Simulation summary

compound & symmetry & theory & result \\
\hline
triclinic GaIn$_{5}$As$_{3}$PSb$_{2}$ & P1 & DFT-HSE06 & volume 29 Å^3/atom \\
rhombohedral ZrNbCN & R3m & DFT-r2SCAN & in-plane ρ$_{0}$ × λ (⊥ c) 8.000 10⁻¹⁶ Ω m²; ρ$_{0λ}$ along c 14.20 10⁻¹⁶ Ω m² \\